DFT results

We ran DFT (r2SCAN) on the (100) surface plane of FeNi [C2/m] (12.2 Å slab) and found that its magnetic moment is 1.8 μB/atom.

We ran AM05 on the (010) surface of Mn2PAs [Pmc21] (5.9 Å film) and found that its magnetic moment is 1.0 μB/atom.